formula  system  functional  remark  energy required for removal at the least strongly held site found, any ligands being taken from the surface [eV]
Si(111) slab with F surface coverage of 19.5 atoms per square nanometre, built from the bare (2×2) surface with adatoms and rest atoms  removal of one surface atom as SiF3(g), 1.53 nm² slab cell  rev-vdW-DF2//r2SCAN+rVV10  not checked against measurements; a rebuilt layer, which a real surface needn't reach; an upper bound  2.96